DFT results

Task: estimate the r²SCAN+rVV10 result for one S atom on free-standing monolayer 1H-MoS2 with O in place of one S of the upper face (at the transition state for passing through) (remark: bonds of the sheet break open; the guest pulls one of the sheet's atoms from its place; changing places with one of the sheet's atoms may be far easier).
Answer: harmonic wavenumber of the guest with the sheet held still (highest mode) 549 cm-1 and harmonic wavenumber of the guest with the sheet held still (2nd highest mode) 498 cm-1

Task: estimate the r²SCAN+rVV10 result for F/1H-WSe2 (one F atom, pristine free-standing monolayer) (where it lands).
Answer: harmonic wavenumber of the guest with the sheet held still (highest mode) 277 cm-1

Task: estimate the r²SCAN+rVV10 result for a single Si atom on free-standing single-layer 1H-WS2 with a monovacancy in the upper S plane (where it lands from above).
Answer: harmonic wavenumber of the guest with the sheet held still (highest mode) 357 cm-1, harmonic wavenumber of the guest with the sheet held still (2nd highest mode) 267 cm-1 and harmonic wavenumber of the guest with the sheet held still (3rd highest mode) 254 cm-1

Q: What does r²SCAN+rVV10 give for one N atom on free-standing monolayer 1H-WS2 with two S vacancies, one in each face and as close as they can be (at the transition state for passing through) (remark: bonds of the sheet break open)?
A: The harmonic wavenumber of the guest with the sheet held still (highest mode) is 737 cm-1, the harmonic wavenumber of the guest with the sheet held still (2nd highest mode) is 705 cm-1 and the harmonic wavenumber of the guest with the sheet held still (3rd highest mode, negative if imaginary) is -302 cm-1.

Task: estimate the r²SCAN+rVV10 result for h-BN monolayer (free-standing) with a divacancy, plus one Si atom (where it lands).
Answer: harmonic wavenumber of the guest with the sheet held still (highest mode) 476 cm-1, harmonic wavenumber of the guest with the sheet held still (2nd highest mode) 468 cm-1 and harmonic wavenumber of the guest with the sheet held still (3rd highest mode) 226 cm-1

Task: estimate the r²SCAN+rVV10 result for one Cl atom on free-standing monolayer 1H-WSe2 with one Se vacancy in the upper face (at the transition state for passing through) (remark: bonds of the sheet break open).
Answer: harmonic wavenumber of the guest with the sheet held still (highest mode) 412 cm-1, harmonic wavenumber of the guest with the sheet held still (2nd highest mode) 215 cm-1 and harmonic wavenumber of the guest with the sheet held still (3rd highest mode) 165 cm-1

Q: What does r²SCAN+rVV10 give for one F atom on free-standing graphene with a single C vacancy whose 3 rim atoms are replaced by N (where it lands)?
A: The harmonic wavenumber of the guest with the sheet held still (highest mode) is 555 cm-1, the harmonic wavenumber of the guest with the sheet held still (2nd highest mode) is 245 cm-1 and the harmonic wavenumber of the guest with the sheet held still (3rd highest mode) is 232 cm-1.